Computed values

Cd5MgSTe5 (P3m1) | PBEsol | softest optical mode frequency at q = 0 (negative if unstable) 18.02 cm-1
In4GaAsP4 (Imm2) | LDA | average volume per atom 24.3 Å3/atom
BaPt2Al2 (I4/mmm), on the lattice of BaPt2Zn2 | PBEsol | ρ_ab (phonon-limited, 300 K) 15.51 micro-ohm cm | phonon-limited resistivity along the c axis at 300 K 29.38 micro-ohm cm | λ_ep 0.456 | electron mean free path at 300 K 6.823 nm
Y6WO12 (R-3) | WC (remark: doubtful: it includes the strain energy of another functional's geometry) | formation enthalpy -3.54 eV per atom [expt.: formation enthalpy = -3.6515 eV/atom]
MgSc3Cu2 (P4/mmm), lattice parameters set to MgSc3Ru2 values | OFR2 | computed bandgap 0.00 eV
Hf2N2Se (Immm) | vdW-DF (remark: doubtful: it includes the strain energy of another functional's geometry) | energy relative to the P-3m1 phase 14.84 meV atom⁻¹
Mg2CdZn2Te5 (R3m) | MS0 | average volume per atom 31.8 Å3/atom
SrCuH3 (Cmc21), at 5 GPa | HISS | computed direct gap E_g,dir 2.595 eV
Au3Cu (Pm-3m), (110) in-plane biaxial strain of -1% | PBEsol | E_strained − E_unstrained 1.187 meV atom⁻¹ | ⟨σ_∥⟩ (tension positive) -1.620 GPa
Cu2HgPbS4 (I-42m), external pressure of 2 GPa | r²SCAN | softest optical mode frequency at q = 0 (negative if unstable) 42.68 cm-1
NaIBr6 (R-3) | HSE06 | bulk modulus B_0 9 GPa
HfPd2P2 (P-3m1) | r²SCAN | ρ_ab (phonon-limited, 300 K) 25.30 micro-ohm cm | phonon-limited resistivity along the c axis at 300 K 24.12 micro-ohm cm | λ_ep 0.674 | electron mean free path at 300 K 3.869 nm
Ba2CN2BrCl (Cm) | PBEsol | electron effective mass m* 0.45 mₑ
InGa4AlNAs5 (Cm) | PET-OMat-S (machine-learned potential) (remark: without LO-TO splitting) | ω_max(Γ) 507 cm-1
ZrMoSe2Te2 (P-6m2) | rVV10+SOC | computed bandgap 0.00 eV
In6Sb3Te2Se (C2/m) | LDA+SOC | computed bandgap 0.00 eV